{"compound": "CdAlSbTe", "space_group": "#160", "method": "r²SCAN+rVV10", "net magnetic moment [μB/atom]": 0.0}
{"compound": "BaSbS2F", "space_group": "#62", "method": "HSE06+D3", "net magnetic moment [μB/atom]": 0.0}
{"compound": "Mn3Al", "space_group": "#221", "method": "r2SCAN", "net magnetic moment [μB/atom]": 0.0}
{"compound": "CaSiAs2S6", "space_group": "#8", "method": "r2SCAN", "net magnetic moment [μB/atom]": 0.0}
{"compound": "Tb3FeNi2C3", "space_group": "#66", "method": "r2SCAN", "remark": "4f moments left out", "net magnetic moment [μB/atom]": 0.0}
{"compound": "MgPo", "space_group": "P63mc", "method": "r2SCAN", "net magnetic moment [μB/atom]": 0.0}
{"compound": "HoCrCoSi2", "space_group": "P4/nmm", "method": "r2SCAN", "remark": "4f moments left out", "net magnetic moment [μB/atom]": 0.0}
{"compound": "Zn2Ga3MoO8", "space_group": "#95", "method": "r2SCAN", "net magnetic moment [μB/atom]": 0.0}
{"compound": "TiNb3N4", "space_group": "Pm-3m", "method": "r2SCAN", "net magnetic moment [μB/atom]": 0.0}
{"compound": "NaLiCdSiSe4", "space_group": "#7", "method": "r²SCAN+rVV10", "net magnetic moment [μB/atom]": 0.0}
{"compound": "GaTa3N6", "space_group": "#129", "method": "r2SCAN", "net magnetic moment [μB/atom]": 0.0}
{"compound": "Hf2B", "space_group": "#12", "method": "r2SCAN", "net magnetic moment [μB/atom]": 0.0}
{"compound": "Al4Ru3O12", "space_group": "P21/c", "method": "r2SCAN", "net magnetic moment [μB/atom]": 0.0}
{"compound": "Rh2TaSn", "space_group": "#139", "method": "r2SCAN", "remark": "the magnetic order is undecided", "net magnetic moment [μB/atom]": 0.1}
{"compound": "Hf6FeSb2", "space_group": "#189", "method": "r2SCAN", "net magnetic moment [μB/atom]": 0.0}
{"compound": "Cu2Hg2O5", "space_group": "#33", "method": "r²SCAN+rVV10", "net magnetic moment [μB/atom]": 0.0}